According to PBEsol, chalcopyrite AgAlSe<sub>2</sub> has a formation energy of -0.57 eV/atom.
At the PET-OMAD-S (machine-learned potential) level, Pd3BiSbSe2 (C2/m) shows a shear modulus (Hill average) of 16.28 GPa, a Young's modulus (Hill average) of 45.46 GPa, a highest zone-centre vibration of the computed cell of 233.2 cm⁻¹, an energy of mixing from Pd3Bi2Se2 and Pd3Sb2Se2 in the C2/m structure of -16.78 meV/atom, a Poisson's ratio (Hill average) of 0.396 and a longitudinal speed of sound in a polycrystal of 3.198 km/s.